{"compound": "tetragonal ordered In₀.₅Al₀.₅Cl₂", "space_group": "I4₁/a", "method": "r2SCAN+rVV10", "heat of formation [eV atom⁻¹]": -1.60}
{"compound": "tetragonal RuLaGe", "space_group": "P4/nmm", "method": "DFT-PBE", "heat of formation [eV atom⁻¹]": -0.68}
{"compound": "trigonal Zn (zinc metal)", "space_group": "P-3m1", "method": "DFT-r2SCAN", "heat of formation [eV atom⁻¹]": 0.01}
{"compound": "Ca2Al2GeO7", "space_group": "P-421m", "method": "DFT-r2SCAN", "heat of formation [eV atom⁻¹]": -2.98}